Calculated properties

AgSbS2 [#160] was studied in MACE-MPA-0 (machine-learned potential), where its C11 equals 55.92 GPa, its C12 equals 57.03 GPa, its C13 equals 17.48 GPa, its C33 equals 29.61 GPa and its C44 equals 11.04 GPa.

Pb4SSe2Te [#160] was studied in GFN1-xTB (tight binding), where its C11 equals 146.5 GPa, its C12 equals 52.99 GPa, its C13 equals 72.45 GPa, its C33 equals 84.09 GPa and its C44 equals 9.52 GPa.

WRuAgAl [#216] was studied in PET-OMAD-S (machine-learned potential), where its C11 equals 203.3 GPa, its C12 equals 212.9 GPa and its C44 equals 46.04 GPa.

Within MACE-MPA-0 (machine-learned potential), CaZrO3 [#99] (remark: doubtful: it relaxed to a cell whose proportions differ from the given one's by over 8%) is found to have a C11 of 163.0 GPa, a C12 of 46.29 GPa, a C13 of 60.03 GPa, a C33 of 55.05 GPa and a C44 of -224.6 GPa.